{"compound": "B at the coincidence interface of Cu(111) with two sheets of graphene", "system": "most stable site, one solute atom per 0.66 nm², matched at 12:13 surface cells, rotated by 16.1°, graphene strained by -1.5% and -1.5%", "method": "r2SCAN+rVV10", "remark": "an idealized interface, with no sites tried inside the graphene", "distance from the B solute to the nearest Cu atom [Å]": 1.91, "Bader charge of the boron solute [e]": -0.27, "Voronoi volume of the B solute [Å3]": 8.8}